Computed values

[G0W0@r²SCAN] cubic ZnIn3N4 [P-43m, cubic], start: r²SCAN: G0W0 quasiparticle weight at the Fermi level (r2SCAN starting point) = 0.60, reduction in band dispersion at E_F by G₀W₀ corrections to r²SCAN = 3 %, occupied quasiparticle bandwidth from one-shot GW on r2SCAN = 5.90 eV